- amorphous Ga-Zn-O with Ga:Zn = 1:5, Zn atom (bonded to 4 O; 3.73 Å from the defect) at an O vacancy holding two H (charge 0; as two H on metals; the missing O was bonded to 4 Zn; nearest metals Zn at 1.6 Å, Zn at 2.1 Å, Zn at 2.1 Å, Zn at 2.7 Å and Zn at 3.5 Å): r2SCAN (remark: such values missed their lab check; a learned potential made the glass; includes a lasting rearrangement of the glass; the sign means little, as η is near 1) ⁶⁷Zn NMR quadrupolar coupling parameter C_Q -23.9 MHz, ηQ 0.97
- amorphous Ga-Zn-O with Ga:Zn = 1:2, Zn atom (bonded to 4 O; 3.97 Å from the defect) at an O vacancy (charge 0; the missing O was bonded to 1 Ga and 2 Zn; nearest metals Zn at 1.6 Å, Zn at 1.6 Å, Ga at 1.6 Å, Zn at 3.3 Å and Zn at 3.4 Å): HSE06 on r²SCAN geometries (remark: such values missed their lab check; a learned potential made the glass) ⁶⁷Zn NMR quadrupolar coupling parameter C_Q -28.9 MHz
- amorphous In-Zn-O with In:Zn = 1:5, Zn atom (bonded to 5 O; to 4 O without the defect; 3.14 Å from the defect) at an O vacancy (charge +2; the missing O was bonded to 1 In and 2 Zn; nearest metals In at 2.1 Å, Zn at 2.3 Å, Zn at 2.4 Å, Zn at 3.1 Å and Zn at 3.1 Å): HSE06 on r²SCAN geometries (remark: such values missed their lab check; a learned potential made the glass) ⁶⁷Zn NMR quadrupolar coupling parameter C_Q 20.1 MHz
- amorphous Ga-Zn oxide (Ga:Zn = 1:1), Zn atom (bonded to 4 O at 1.94 to 2.14 Å) (the higher in coupling of 2 such), defect-free, quenched sample 4: r²SCAN with semicore states (remark: such values missed their lab check; a learned potential made the glass) ⁶⁷Zn NMR quadrupolar coupling parameter C_Q 19.9 MHz